DFT results

Calculations on the reaction Si-O + HCl → Si-Cl + H-O of one molecule with one Si-O bond in amorphous SiO₂ with one OH group per six Si atoms (Si₃₆O₇₅H₆ model) (one scissile bond of 1.61 Å selected for a low-lying transition state, with 4 O around the target Si and 2 Si around the leaving O, whose other bond is at 140° to it) with PBE0-D3(BJ) on r2SCAN+rVV10 geometries (remark: the glass is a bond-switching model; the highest of 2 saddles; a higher saddle may lie on the way) yield a theoretical supercell bandgap at the Γ point in the transition state of 7.59 eV.
With PBE0-D3(BJ) on r2SCAN+rVV10 geometries, we obtain for the reaction Si-O + H2 → Si-H + H-O of one molecule with one Si-O bond in SiOCN glass (H atomic fraction 11%, model stoichiometry Si₄₀O₄₀N₁₈C₁₀H₁₄) (one representative site, d(Si–O) = 1.62 Å, ∠Si–O–Si = 120°, attacked Si bound to 3 O + 1 N, leaving O to 2 Si) (remark: the glass is a bond-switching model) a theoretical electronic gap of the cell at k = 0 before the gas molecule enters of 6.67 eV and a theoretical zone-center band gap of the supercell with the intact molecule next to the reaction site of 6.72 eV.
Calculations on the reaction Si-O + HF → Si-F + H-O of one molecule with one Si-O bond in OSG network (SiCOH) of composition Si₃₀C₁₀O₅₅H₃₀ with a third as many CH3 groups as silicon atoms (attack on Si bonded to 4 O, cleaving one typical 1.6 Å bond to O that bridges 2 Si at 164°) with r2SCAN+rVV10 (remark: the glass is a bond-switching model; the highest of 2 saddles; a higher saddle may lie on the way) yield a theoretical supercell bandgap at the Γ point in the transition state of 6.28 eV.
With PBE0-D3(BJ) on r2SCAN+rVV10 geometries, we obtain for the reaction Si-O + HCl → Si-Cl + H-O of one molecule with one Si-O bond in a-Si₂N₂O (one representative site, d(Si–O) = 1.63 Å, ∠Si–O–Si = 135°, attacked Si bound to 2 O + 2 N, leaving O to 2 Si) (remark: a learned potential made the glass) a theoretical electronic gap of the cell at k = 0 before the gas molecule enters of 5.38 eV.
With PBE0-D3(BJ) on r2SCAN+rVV10 geometries, we obtain for the reaction La-O + HF → La-F + H-O of one molecule with one La-O bond in a-LaAlO₃ (at a representative 2.5 Å La–O bond, with the attacked La coordinated by 8 O, and the leaving O by 1 Al and 3 La at 92°, 98° and 104° to that bond) (remark: a learned potential made the glass) a theoretical electronic gap of the cell at k = 0 before the gas molecule enters of 5.87 eV.
Calculations on the reaction Si-O + HF → Si-F + H-O of one molecule with one Si-O bond in a-Si₄O₅N₂ (attack on Si bonded to 3 O and 1 N, cleaving one 1.64 Å bond to O that bridges 2 Si at 125°, site chosen for low TS energy) with PBE0-D3(BJ) on r2SCAN+rVV10 geometries (remark: a learned potential made the glass) yield a theoretical electronic gap of the cell at k = 0 before the gas molecule enters of 6.07 eV and a theoretical zone-center band gap of the supercell with the intact molecule next to the reaction site of 6.11 eV.
With PBE0-D3(BJ) on r2SCAN+rVV10 geometries, we obtain for the reaction Si-CH3 + CH3OH → Si-OCH3 + CH4 of one molecule with one Si-CH3 bond in organosilicate glass (SiCOH) with two methyl groups to three Si (modelled as Si27C18O45H54) (at one 1.83 Å bond picked for a low transition state, with the attacked Si bonded to 3 O and 1 C, and the leaving C to 3 H and 1 Si at angles of 111°, 111° and 111° to the bond) (remark: the glass is a bond-switching model) a theoretical electronic gap of the cell at k = 0 before the gas molecule enters of 7.88 eV, a theoretical zone-center band gap of the supercell with the intact molecule next to the reaction site of 6.99 eV, a theoretical supercell bandgap at the Γ point in the transition state of 6.70 eV and a theoretical E_g (supercell, Γ, product state) of 7.58 eV.
With PBE0-D3(BJ) on r2SCAN+rVV10 geometries, we obtain for the reaction Zn-O + HF → Zn-F + H-O of one molecule with one Zn-O bond in a-InGaZnO₄ (attack on Zn in one ZnO4 unit, breaking a representative 1.99 Å bond to O with 3 Zn and 1 In neighbors at 107°, 108° and 126° to that bond) (remark: a learned potential made the glass; the molecule falls apart with no barrier) a theoretical E_g (supercell, Γ, product state) of 3.30 eV.
With PBE0-D3(BJ) on r2SCAN+rVV10 geometries, we obtain for the reaction Al-O + HBr → Al-Br + H-O of one molecule with one Al-O bond in amorphous Al2O3 (at one 1.91 Å bond picked as typical, with the attacked Al bonded to 5 O, and the leaving O to 4 Al at angles of 91°, 92° and 156° to the bond) (remark: a learned potential made the glass) a theoretical electronic gap of the cell at k = 0 before the gas molecule enters of 6.40 eV.
With PBE0-D3(BJ) on r2SCAN+rVV10 geometries, we obtain for the reaction Si-H + H2 → Si-H + H2 of one molecule with one Si-H bond in non-crystalline SiCN hydrogenated to 39 at.% H (cell formula Si₃₆N₂₂C₂₈H₅₄) (at a 1.5 Å scissile bond chosen as representative, where the attacked silicon has 1 H, 1 N and 2 C ligands and the leaving hydrogen binds 1 Si) (remark: the glass is a bond-switching model) a theoretical electronic gap of the cell at k = 0 before the gas molecule enters of 5.46 eV, a theoretical zone-center band gap of the supercell with the intact molecule next to the reaction site of 5.50 eV, a theoretical supercell bandgap at the Γ point in the transition state of 5.39 eV and a theoretical E_g (supercell, Γ, product state) of 5.47 eV.
Calculations on the reaction Si-C + H2 → Si-H + H-C of one molecule with one Si-C bond in Si₄₀C₄₄H₆₀ model of a-SiC:H at 42 at% H (at one 1.94 Å bond picked for a low transition state, with the attacked Si bonded to 3 C and 1 Si, and the leaving C to 1 H and 3 Si at angles of 105°, 111° and 112° to the bond) with PBE0-D3(BJ) on r2SCAN+rVV10 geometries (remark: the glass is a bond-switching model) yield a theoretical electronic gap of the cell at k = 0 before the gas molecule enters of 4.57 eV, a theoretical zone-center band gap of the supercell with the intact molecule next to the reaction site of 4.55 eV, a theoretical supercell bandgap at the Γ point in the transition state of 4.09 eV and a theoretical E_g (supercell, Γ, product state) of 4.63 eV.
With PBE0-D3(BJ) on r2SCAN+rVV10 geometries, we obtain for the reaction Si-O + H2O → Si-OH + H-O of one molecule with one Si-O bond in Si₂₈B₆P₄O₇₅ model of BPSG with three B and two P for every 14 Si (attack on Si bonded to 4 O, cleaving one typical 1.64 Å bond to O that bridges 2 Si at 128°) (remark: the glass is a bond-switching model; a higher saddle may lie on the way) a theoretical supercell bandgap at the Γ point in the transition state of 7.72 eV.